| Formula | Symmetry | Theory | Lowest Γ-point phonon frequency excluding acoustic modes (imaginary reported as negative) [cm^-1] |
|---|---|---|---|
| Zn2SnSiO6 | R3, no. 146 | SevenNet-0 (machine-learned potential) | 104.1 |